Formula & Space group & Case & Functional & Near-Fermi-level density of states (DOS, window half-width ≈ 0.2 eV) [states/eV per atom] \\
\hline
titanium monosilicide & Cmmm & at a pressure of 2.5 GPa & PBE & 0.551 \\